DFT results

According to r2SCAN, vacancy-mediated migration of Au in NbN (niobium(III) nitride) (P-6m2) (on Nb's site, paired with a vacancy of Nb, rich limits set by the pure elements or spontaneous vacancies, ignoring other compounds) (remark: this method missed its lab check; diffusion in real samples may be far faster) has a diffusion activation energy at the equilibrium vacancy concentration under Nb-rich conditions of 5.90 eV and a diffusion activation energy at the equilibrium vacancy concentration under N-rich conditions of 3.24 eV. According to rev-vdW-DF2, the band of the rock of CH3 bonded to N (the 4th highest in wavenumber of 4 such; 5 modes per cell) at the reacting site after the step Hf(NMe2)4 → Hf(NMe2)3* + NMe2* on clean Ir(111) (1.0 nm² cell) (remark: not checked against measurements; the product may have lower forms) has an out-of-plane IR intensity per cell of 2.1 km/mol. At the r2SCAN level, an extra Sn atom in OSG (SiCOH) with a CH3:Si ratio of 1:3 (charge +2, Fermi level at mid-gap, mean over cells' lowest sites) (remark: not checked against measurements; the glass is a bond-switching model) shows a solution energy with bulk tin as the reference state of 3.59 eV and a solution energy (atomic Sn reference) of 0.46 eV. At the HSE06 on r²SCAN geometries level, a Ga atom (bonded to 4 O; 2.62 Å from the defect) at interstitial H (charge +1; as a hydroxyl; nearest metals Ga at 2.4 Å, Ga at 2.5 Å, Zn at 2.5 Å, Ga at 2.6 Å and Ga at 3.4 Å) in Ga-Zn-O in the amorphous phase (Ga:Zn at. ratio 2:1) (remark: such values missed their lab check; a learned potential made the glass; includes a lasting rearrangement of the glass) shows a nuclear quadrupole coupling constant C_Q of ⁷¹Ga of -20.2 MHz. According to r²SCAN+rVV10, perovskite SrZrO3 with 2 N for O and 1 O vacancy in 8 formula units (lowest arrangement found, stress-free, space group P1, pseudocubic axes a ≤ b ≤ c) (remark: not checked against measurements; the cell is polar, so this may be a frozen ferroelectric's response; includes local shifts around the defects) has a P$_{ion}$ (formal charges) of 3.9 μC cm⁻². According to PBEsol on HSE06 geometries, a Cd substitutional on Ga paired with a Li interstitial in wurtzite gallium mononitride (charge +1, spin 1/2, about Cs symmetry, nucleus: Ga with 4 N at 1.94 Å, 1.94 Å from the atom with the most spin, mean of 2 alike) has an e²qQ/h for ⁶⁹Ga of 6.60 MHz and a N↑ − N↓ in the atom's Voronoi cell of 0.000 electrons. According to HSE06, an Al substitutional on Zr paired with a Ge substitutional on Zr in monoclinic zirconium oxide (in its lowest form at each charge) (remark: not checked against measurements) has a ΔE^f (q = -1, E$_F$ = E$_v$, hydrostatic, ΔV/V$_0$ = -1.5%) of -99 meV, a ΔE^f (q = -1, E$_F$ = E$_v$, hydrostatic, ΔV/V$_0$ = +1.5%) of 114 meV, a formation enthalpy change of the defect in charge state -1 with -2% equibiaxial strain in the (001) plane, Fermi energy at the valence-band edge of -633 meV, a formation enthalpy change of the defect in charge state -1 with +2% equibiaxial strain in the (001) plane, Fermi energy at the valence-band edge of 410 meV, a strain-induced shift in formation energy for charge state q = -1 with E$_F$ at the valence band maximum, uniaxial stress along [100], ε = -1% of -22 meV and a strain-induced shift in formation energy for charge state q = -1 with E$_F$ at the valence band maximum, uniaxial stress along [100], ε = +1% of 29 meV. According to r²SCAN+rVV10//rev-vdW-DF2, COOH adsorbed on a (321) molybdenum surface already carrying 1.8 acetylacetonate groups per square nanometer (1.67 nm² cell, acac: acetylacetonate) (remark: the same calculation in rev-vdW-DF2 missed its lab check on clean surfaces; the layer has a lower arrangement that the search missed; the clean surface's cell may differ in width) has an adsorption energy difference from the bare surface (positive if weaker) of -0.08 eV.